Computed values

crystal; space group; functional; bulk elastic modulus [GPa]
cubic NbAlBa2O6; #225; DFT (PBE); 157